- ordered Ga$_{0.75}$Al$_{0.25}$P in P$\bar{4}$3m, Mo interstitial defect ($\mathrm{Mo_{i}}$), chemically ordered alloy: hybrid DFT (HSE06) d$_{min}$(Mo–Ga), q = +2 2.57 Å, d$_{min}$(Mo–Al), q = +1 2.55 Å, d$_{min}$(Mo–Ga), q = 0 2.52 Å